With PBE, we obtain for 8H-ZnS [P63mc] an a-axis lattice constant of 3.848 Å, a cell parameter along the c axis of 25.16 Å, a ρ of 4.011 g cm⁻³ and a mean distance to the closest neighbouring atom of 2.357 Å. In experiments on ZnS (P63mc), a = 3.82, c = 24.96 Å (8H). In experiments on ZnS (phase not stated), the density is 4.04 g/cm³.